DFT results

[DFT (r2SCAN)] near-interface V_N, SiO2 on the polar faces of Al0.25Ga0.75N, 0.7 Å into the Al0.25Ga0.75N from interface 2, the N face, (000-1), of Al0.25Ga0.75N against SiO2, total charge +2, reaction: H in the N vacancy → the vacancy + H on a nearby anion (remark: one path at one site in one model; may include a change elsewhere in the stack; not checked against measurements): forward barrier = 1.63 eV
[DFT (r2SCAN)] an O vacancy near the interface of HfO2/SiO2 on Si0.75Ge0.25(001) strained to Si, 1.2 Å into the amorphous SiO2 from interface 1, the upper (001) face of Si0.75Ge0.25 against SiO2, total charge 0, reaction: Si-Si + H2O → Si-OH + H-Si (remark: one path at one site in one model; may include a change elsewhere in the stack; not checked against measurements): forward barrier = 0.62 eV, reverse barrier = 2.61 eV, reaction energy (final less initial state) = -1.99 eV
[LC-ωPBE] dangling bond on a germanium atom with two Ge and one O nearest neighbors, in the vicinity of the GeO2/Ge(001) interface, 0.9 Å into the Ge from interface 1, total charge 0, reaction: Ge• + NH3 → Ge-NH2 + H (remark: one path at one site in one model; the dangling bond's spin starts on another atom; the bonds that change differ from those named; the released atom ends up bonded, not free; not checked against measurements): forward barrier = 1.84 eV, reverse barrier = 0.63 eV, reaction energy (final less initial state) = 1.22 eV
[r2SCAN+rVV10] germanium dangling bond with two Si back-bonds and one Ge back-bond near the SiO2/Si0.25Ge0.75(001) interface, Si0.25Ge0.75 relaxed, 0.9 Å into the Si0.25Ge0.75 from interface 1, total charge 0, reaction: Ge-H + HF → Ge-F + H2 (remark: one path at one site in one model; an end point may not be fully relaxed; not checked against measurements): forward barrier = 1.74 eV, reverse barrier = 0.91 eV, reaction energy (final less initial state) = 0.83 eV
[DFT (r2SCAN)] a C dangling bond (backed by three Si) near the interface of SiO2 on the polar faces of 4H-SiC (model 3), 0.8 Å into the 4H-SiC from interface 2, the C face, (000-1), of 4H-SiC against SiO2, total charge +1, reaction: C-H + H in a bond of the channel → bare C + H2 (remark: one path at one site in one model; the bonds that change differ from those named; more than one step, with one saddle converged; a lower spin state wasn't relaxed; the same calculation in HSE06 missed its lab check): forward barrier = 2.21 eV
[LC-ωPBE] dangling bond on a silicon atom with two Si and one O nearest neighbors, in the vicinity of the Al2O3/Si(001) interface, 0.6 Å into the Si from interface 2, the lower (001) face of Si against Al2O3, total charge 0, reaction: Si• + HF → Si-F + H (remark: one path at one site in one model; the released atom ends up bonded, not free; an end point may not be fully relaxed; more than one step, with one saddle converged; the path dips below its start; not checked against measurements): forward barrier = 1.36 eV
[HISS] intact Si-N bond near the interface of nitrided SiO2 on Si(001), 0.0 Å into the amorphous SiO2 from interface 2, total charge 0, reaction: Si-N + H2 → Si-H + H-N (remark: one path at one site in one model; not checked against measurements): forward barrier = 1.87 eV, reverse barrier = 1.44 eV, reaction energy (final less initial state) = 0.43 eV
[RPBE] O-vacancy defect near the interface of an amorphous HfO2 film on amorphous SiO2 (model #2), 5.4 Å into the amorphous HfO2 from interface 1, total charge 0, reaction: among the atoms of the O vacancy + H2, a step that breaks Hf-H, Hf-H, Hf-H and Hf-O and forms Hf-H, Hf-H, Hf-O, Hf-H and Hf-O (remark: one path at one site in one model; a more direct path may be much lower; not checked against measurements): forward barrier = 0.99 eV, reverse barrier = 0.96 eV